First-principles data

When an In atom (bonded to 5 O; 2.82 Å from the defect) at interstitial H (charge -1; as a hydroxyl; nearest metals Zn at 2.6 Å, In at 2.8 Å, In at 2.9 Å, In at 3.1 Å and In at 3.1 Å) in amorphous multicomponent oxide with In, Ga and Zn cations in a mole ratio of 5:1:3 is calculated with LAK on r2SCAN geometries (remark: such values missed their lab check, which had only other elements; a learned potential made the glass; metals trap two of the electrons, and in HSE06 such forms are almost never as stable as charge +1; includes a lasting rearrangement of the glass), the QCC C_Q for In-115 is -234 MHz. We ran ωB97M-V without VV10//ωB97X-D3(BJ) on gaseous Si(CH2tBu)F3 (name: trifluoro(neopentyl)silane) (remark: not checked against measurements) and found that its mean electronic polarisability at zero frequency is 12.5 Å³. When the reaction O-[C3H9Si]* + HfCl4 → O-HfCl3* + [C3H9Si]Cl at a full inhibitor layer of (dimethylamino)trimethylsilane (bound by SiMe3(NMe2) + H* → SiC3H9* + C2H7N; 2.7 per nm²) on amorphous MoO3 with 4.1 OH per nm² (a model of molybdenum's native oxide) (1.46 nm² cell, gas at 10 Pa) is calculated with transition-state theory on ωB97M-V//r2SCAN+rVV10 (remark: not checked against measurements; an unconfirmed saddle; one patch of a glass that a learned potential made; with estimated vibrations), the base-10 logarithm of the per-site net rate in s⁻¹ at 150 °C, assuming no competing reactions is -7.0, the base-10 logarithm of the per-site net rate in s⁻¹ at 250 °C, assuming no competing reactions is -5.7 and the base-10 logarithm of the per-site net rate in s⁻¹ at 350 °C, assuming no competing reactions is -4.9. When gaseous COS (name: carbonyl sulfide) is calculated with CCSD(T)//ωB97X-D3(BJ) (remark: not checked against measurements; the ion is at best metastable), the adiabatic EA is -0.02 eV and the first VDE of the corresponding monoanion is 1.32 eV.